DFT results

We ran DFT-r2SCAN on the magnesium titanium nitride MgTi5N6 (C2/m, monoclinic) and found that its lowest Drude plasma frequency in any crystal direction is 4.03 eV, its intraband plasma frequency maximised over crystal directions is 5.94 eV, its rms Fermi velocity is 5.27 10⁵ m/s, its resistivity–MFP product is 10.9 10⁻¹⁶ Ω m², its ρ0λ along the optimal transport axis is 8.0 10⁻¹⁶ Ω m² and its resistivity scaling figure of merit ρ0 × λ (worst axis) is 15.5 10⁻¹⁶ Ω m². We ran DFT-r2SCAN on the calcium gold nitride CaAuN (P42/mmc, tetragonal) and found that its formation energy per atom is -0.5 eV per atom. We ran rev-vdW-DF2 on K2PtBr4 (P4/mmm) and found that its volumetric mass density is 4.27 g/cm³ and its energy relative to competing phases is 40 meV atom⁻¹. We ran vdW-DF3-opt2 on the cesium silver chloride Cs5Ag2Cl4 (P4/mmm, tetragonal) and found that its volumetric mass density is 4.66 g/cm³, its energy relative to competing phases is 40 meV atom⁻¹ and its DOS(EF) is 0.11 per eV per atom.